Simulation summary

1. BaNbIr6Si4 in P6/mmm: DFT (PBE) (remark: doubtful) density of states within about 0.4 eV of the Fermi level 0.614 states/eV per atom
2. CoCu3Al8 in C2, under biaxial strain of +0.5% in the (001) plane: DFT (PBE) density of states within about 0.4 eV of the Fermi level 0.397 states/eV per atom
3. W2MoReS8 in Cm, +2% biaxial strain in the (100) plane: optB88-vdW density of states within about 0.4 eV of the Fermi level 0.247 states/eV per atom
4. Co2NiPt2CuAl6 in Pmm2, under uniaxial strain of +2.4% in the [001] direction: optB86b-vdW density of states within about 0.4 eV of the Fermi level 0.412 states/eV per atom
5. Ti5Nb2N7 in C2/m, C2/m order with 33% unlike pairs: DFT (PBE) density of states within about 0.4 eV of the Fermi level 0.428 states/eV per atom, energy relative to the C2/m order with 48% unlike pairs 1.125 meV/atom
6. PdNi2Si3 in P4mm: DFT (PBEsol) density of states within about 0.4 eV of the Fermi level 0.275 states/eV per atom
7. Ba3ZrTi2Se9 in P4mm, -2.4% biaxial strain in the (100) plane: DFT (PBEsol) density of states within about 0.4 eV of the Fermi level 0.259 states/eV per atom, energy relative to the unstrained cell 9.732 meV/atom, mean in-plane stress, positive in tension -2.905 GPa
8. ordered Sr0.25Ca0.75Si2 in C222, under uniaxial strain of -1.2% in the [010] direction: r²SCAN+D4 density of states within about 0.4 eV of the Fermi level 0.261 states/eV per atom
9. MnFePtNi9 in Amm2: DFT-LDA density of states within about 0.4 eV of the Fermi level 1.277 states/eV per atom, spin polarisation near the Fermi level -21.03 %, largest spin moment on one atom 2.843 μB
10. Sc3B5N8 in P3m1: DFT-LDA density of states within about 0.4 eV of the Fermi level 0.280 states/eV per atom
11. Cu3Mn in Pmmm, under biaxial strain of -1.5% in the (001) plane: DFT (PBEsol) density of states within about 0.4 eV of the Fermi level 0.629 states/eV per atom, largest spin moment on one atom 3.204 μB, energy relative to the unstrained cell 4.893 meV/atom, mean in-plane stress, positive in tension -4.086 GPa
12. FeSn2 in Fmmm: DFT (PBE) density of states within about 0.4 eV of the Fermi level 0.512 states/eV per atom, largest spin moment on one atom 1.691 μB; vs experimental value: FeSn2 (tetragonal, I4/mcm): ordered moment = 1.6 μB (for Fe, neutron diffraction)
13. Ta3CB2 in Amm2: r²SCAN+SOC density of states within about 0.4 eV of the Fermi level 0.356 states/eV per atom
14. VW2NbS8 in Pmm2, +1.5% biaxial strain in the (010) plane: PBE+D3(BJ) (remark: doubtful) density of states within about 0.4 eV of the Fermi level 0.436 states/eV per atom, spin polarisation near the Fermi level -3.88 %, largest spin moment on one atom 0.215 μB
15. MnFe4Ni11 in Cm, under biaxial strain of +1.2% in the (010) plane: DFT (PBE) density of states within about 0.4 eV of the Fermi level 1.006 states/eV per atom, spin polarisation near the Fermi level -47.89 %, largest spin moment on one atom 3.087 μB, energy relative to the unstrained cell 2.083 meV/atom, mean in-plane stress, positive in tension 2.328 GPa
16. C14 HfFe2 in P63/mmc: r2SCAN meta-GGA density of states within about 0.4 eV of the Fermi level 0.495 states/eV per atom, spin polarisation near the Fermi level 0.40 %, largest spin moment on one atom 2.422 μB
17. Pt3PdSi4 in Pmc21, under uniaxial strain of -0.5% in the [100] direction: DFT (PBEsol) density of states within about 0.4 eV of the Fermi level 0.252 states/eV per atom, energy relative to the unstrained cell 0.143 meV/atom, uniaxial stress, positive in tension -0.735 GPa
18. Nb3VO8 in Cmmm, +2.4% strain along [001], no Poisson relaxation: r2SCAN meta-GGA density of states within about 0.4 eV of the Fermi level 0.302 states/eV per atom, spin polarisation near the Fermi level 74.77 %, largest spin moment on one atom 2.261 μB, energy relative to the unstrained cell 7.052 meV/atom, uniaxial stress, positive in tension 8.474 GPa
19. ordered W0.125Mo0.875N in P-6m2, under uniaxial strain of +1% in the [0001] direction: DFT (PBEsol) density of states within about 0.4 eV of the Fermi level 0.399 states/eV per atom, energy relative to the unstrained cell 2.185 meV/atom, uniaxial stress, positive in tension 7.041 GPa
20. TaVO4 in P-421m: DFT (PBE) density of states within about 0.4 eV of the Fermi level 0.317 states/eV per atom, spin polarisation near the Fermi level 97.69 %, largest spin moment on one atom 1.720 μB
21. Sn2S2SeTe in P3m1, P3m1 configuration, 30% heteroatomic pairs: DFT-LDA density of states within about 0.4 eV of the Fermi level 0.272 states/eV per atom
22. η-Ta2N3: LAK density of states within about 0.4 eV of the Fermi level 0.253 states/eV per atom
23. NbW2MoS5Te3 in Pm: rev-vdW-DF2 density of states within about 0.4 eV of the Fermi level 0.384 states/eV per atom
24. TaNb2MoCo8 in P-4m2: TPSS density of states within about 0.4 eV of the Fermi level 1.539 states/eV per atom, spin polarisation near the Fermi level -12.46 %, largest spin moment on one atom 0.476 μB
25. TiSSe in P-3m1: GFN1-xTB (tight binding) (remark: doubtful: it relaxed to a cell whose proportions differ from the given one's by over 8%) density of states within about 0.4 eV of the Fermi level 0.858 states/eV per atom, energy relative to the P-6m2 order with 0% unlike pairs 0.150 meV/atom
26. Ta3CN2 in Imm2, +2.25% shear deformation between [001] and [100]: DFT (PBE) density of states within about 0.4 eV of the Fermi level 0.229 states/eV per atom
27. ordered Co2Si0.75Ge0.25 in Pm, nonmagnetic calculation: DFT (PBE) density of states within about 0.4 eV of the Fermi level 1.082 states/eV per atom, energy relative to the ferromagnetic start 7.37 meV per Co atom
28. Sn11VO24 in Pmm2: DFT (PBE) (remark: doubtful) density of states within about 0.4 eV of the Fermi level 0.079 states/eV per atom, spin polarisation near the Fermi level 28.06 %
29. HfTi3V2N6 in Pmm2: DFT (PBE) density of states within about 0.4 eV of the Fermi level 0.559 states/eV per atom
30. Ga2AlN2P in P3m1, under biaxial strain of -0.75% in the (0001) plane: r2SCAN meta-GGA density of states within about 0.4 eV of the Fermi level 0.053 states/eV per atom, energy relative to the unstrained cell 1.412 meV/atom, mean in-plane stress, positive in tension -2.272 GPa
31. Cu2PI in P-6m2: rev-vdW-DF2 density of states within about 0.4 eV of the Fermi level 0.389 states/eV per atom
32. SrZn13 in Fm-3c, under biaxial strain of -1% in the (001) plane: DFT (PBEsol) density of states within about 0.4 eV of the Fermi level 0.154 states/eV per atom, energy relative to the unstrained cell 2.454 meV/atom, mean in-plane stress, positive in tension -2.114 GPa